| formula | space group | case | method | result |
|---|---|---|---|---|
| Mn5Si3-type Zr5Si3 | - | r2SCAN-relaxed structure | r2SCAN + SOC | Sharvin conductance per unit area through the (0001) plane 0.337 ×10¹⁵ S/m²; Sharvin conductance per unit area through the (10-10) plane 0.233 ×10¹⁵ S/m²; Sharvin conductance per unit area through the (11-20) plane 0.234 ×10¹⁵ S/m²; Sharvin conductance per unit area through the (10-11) plane 0.319 ×10¹⁵ S/m² |
| LaIrSi | P213 | r2SCAN structure | r2SCAN + SOC | Sharvin conductance per unit area through the (001) plane 0.186 ×10¹⁵ S/m²; Sharvin conductance per unit area through the (110) plane 0.203 ×10¹⁵ S/m²; Sharvin conductance per unit area through the (111) plane 0.213 ×10¹⁵ S/m² |